DFT results

compound & case & theory & remark & hydrogen binding energy at εF = ε_VBM(Si), taking interstitial H at a depth of 5.5 Å in Si as the reference (positive when binding is favourable) [eV] & binding energy EB (reference: H interstitial 5.5 Å into the Si, EF = (EC + EV)/2 in Si, positive means bound) [eV] & binding energy EB in the n-type limit (EF at the Si CBM, reference: H interstitial 5.5 Å into the Si, positive means bound) [eV] \\
\hline
Si4O5N2/Si(001) interface & Si dangling bond (backed by three Si, a centre of the Pb family) with added H near the interface, d_int = 0.9 Å (in Si, from interface #1) & r2SCAN & one site in one model; a lower structure may be missing; the same calculation in HSE06 missed its lab check & 1.78 & 2.16 & 2.23 \\